Computed values

Within GGA-PBEsol, Mn2Al [I4/mmm] is found to have a V/N of 11 Å³/atom. Within GGA-PBEsol, TaNb₃Co₈Al₄ [No. 221] is found to have a V/N of 13 Å³/atom. Within SevenNet-0 (machine-learned potential), CuSb [No. 11] (P = 8 GPa) is found to have a V/N of 18 Å³/atom. Within GGA-PBEsol, Zr₆C₃N [No. 5] is found to have a V/N of 15 Å³/atom. Within PET-OMat-S+D3(BJ) (machine-learned potential), C₁₀H₇Sb₃ [No. 2] (remark: doubtful: it relaxed to a cell whose proportions differ from the given one's by over 8%) is found to have a V/N of 14 Å³/atom. Within HSE12, Nb₃Ag [No. 129] is found to have a V/N of 18 Å³/atom. Na₂ZnSiTe₄ [No. 82] (P = 2 GPa) was studied in GGA-PBEsol, where its V/N equals 29 Å³/atom. Sr2Ag2CuO2Se2 [I4/mmm] was studied in GGA-PBEsol, where its V/N equals 18 Å³/atom. Within PET-OMat-S (machine-learned potential), HfWO₅ [No. 6] is found to have a V/N of 13 Å³/atom. ScZr2Cu3Al3 [Amm2] was studied in GGA-PBEsol, where its V/N equals 16 Å³/atom. Within GGA-PBEsol, TlCuO [No. 11] is found to have a V/N of 18 Å³/atom. Within CHGNet 0.3.0 (machine-learned potential), Hf₃Fe [No. 63] (biaxially strained by +2% in the (001) plane) (remark: doubtful: it relaxed to a cell whose proportions differ from the given one's by over 8%) is found to have a V/N of 19 Å³/atom.